Calculated properties

At the LAK on r2SCAN geometries level, an In atom (bonded to 5 O; 3.47 Å from the defect) at an O vacancy holding one H (charge -1; as H on metal; the missing O was bonded to 3 In; nearest metals In at 2.0 Å, In at 2.6 Å, In at 2.9 Å, Zn at 3.1 Å and In at 3.6 Å) in amorphous InGaZnO4 of low density (4.75 g/cm³) (remark: such values missed their lab check, which had only other elements; a learned potential made the glass; metals trap two of the electrons, and in HSE06 such forms are almost never as stable as charge +1) shows a quadrupole coupling C_Q of ¹¹⁵In of 241 MHz.